DFT results

crystal & system & method & remark & potential energy increase ΔU with respect to the ideal lattice after 28.66 fs [eV] & potential energy increase ΔU with respect to the ideal lattice after 42.84 fs [eV] & potential energy increase ΔU with respect to the ideal lattice after 62.71 fs [eV] & potential energy increase ΔU with respect to the ideal lattice after 93.98 fs [eV] & potential energy increase ΔU with respect to the ideal lattice after 140.2 fs [eV] & potential energy increase ΔU with respect to the ideal lattice after 210.94 fs [eV] \\
\hline
ZnGaInO4 & lattice O atom given an initial recoil energy, layered, Ga/Zn-ordered structure, axes b < a < c, bonded to 3 In and 1 Zn, 182-atom cell at 0 K, kicked along [-0.74 1 -0.52], 51° from pointing at a bonded neighbour, on a line that passes 0.7 Å from the Ga atom 3.8 Å ahead, one trajectory after a recoil of 17.2 eV & r2SCAN molecular dynamics & may be off, as a trajectory didn't conserve energy well; may depend on the k-points and the cell's size & 10.71 & 11.79 & 11.25 & 11.79 & 11.25 & 10.35 \\